Computed values

| Compound | Case | Functional | Remark | Lower limit of the common logarithm of the Cu(111)-to-AlN uptake-rate ratio at 150 °C | Lower limit of the common logarithm of the Cu(111)-to-AlN uptake-rate ratio at 250 °C | Lower limit of the common logarithm of the Cu(111)-to-AlN uptake-rate ratio at 350 °C | Upper bound on log10 of the uptake-rate ratio, Cu(111) to AlN, at 150 °C | Upper bound on log10 of the uptake-rate ratio, Cu(111) to AlN, at 250 °C | Upper bound on log10 of the uptake-rate ratio, Cu(111) to AlN, at 350 °C |
|---|---|---|---|---|---|---|---|---|---|
| clean Cu(111) vs. AlN(0001) with 75% of the top-layer Al atoms capped by NH2 and the other 25% by NH3 | initial uptake of dichlorobis(cyclopentadienyl)hafnium with no inhibitor, p_precursor = 10 Pa | transition-state theory on r2SCAN+rVV10 (no better than guessing on published processes) | this method missed its lab check on sticking probabilities; first steps on ideal surfaces, not a film's selectivity; the limits are for a further step that takes 1 s or no time; this approach missed its lab check on selectivity; uptake on AlN may be too high; uptake on Cu(111) may be too high | 16.5 | 11.2 | 9.2 | 19.7 | 16.5 | 14.3 |